{"compound": "HfWSi", "space_group": "Pnma", "system": "neutral W vacancy, 24-atom cell", "method": "r2SCAN+SOC", "electronic density of states near the Fermi level (within about 0.4 eV) [states/eV per atom]": 0.336}
{"compound": "LaRhGa6", "space_group": "P4/mmm", "method": "HSE12s", "electronic density of states near the Fermi level (within about 0.4 eV) [states/eV per atom]": 0.260}
{"compound": "Ti6CoGa2", "space_group": "P-62m", "method": "HSE06", "remark": "doubtful: a missing or small moment may come from starting with too little spin, or none", "electronic density of states near the Fermi level (within about 0.4 eV) [states/eV per atom]": 0.769}
{"compound": "Sn12LaCa3", "space_group": "#123", "system": "neutral nitrogen interstitial defect (N_i), simulation box of 32 atoms", "method": "optB88-vdW", "electronic density of states near the Fermi level (within about 0.4 eV) [states/eV per atom]": 0.458}
{"compound": "Hf3Ge2", "space_group": "#127", "method": "r2SCAN+SOC", "electronic density of states near the Fermi level (within about 0.4 eV) [states/eV per atom]": 0.603}
{"compound": "MnP-type molybdenum monoarsenide", "space_group": "#62", "method": "PBEsol", "electronic density of states near the Fermi level (within about 0.4 eV) [states/eV per atom]": 0.647, "Hill shear modulus [GPa]": 91.49, "Hill-averaged Young's modulus [GPa]": 236.8, "Voigt-Reuss-Hill Poisson ratio ν_VRH": 0.294, "polycrystalline longitudinal elastic wave velocity v_l [km s⁻¹]": 5.924, "polycrystalline shear wave velocity [km s⁻¹]": 3.198}
{"compound": "Ti3Ta2Zr3Si8", "space_group": "#6", "method": "r²SCAN", "electronic density of states near the Fermi level (within about 0.4 eV) [states/eV per atom]": 0.453}
{"compound": "NiBaGe", "space_group": "#62", "system": "indium atom occupying a germanium lattice site (In_Ge), 1 out of 8", "method": "PBEsol", "electronic density of states near the Fermi level (within about 0.4 eV) [states/eV per atom]": 0.606}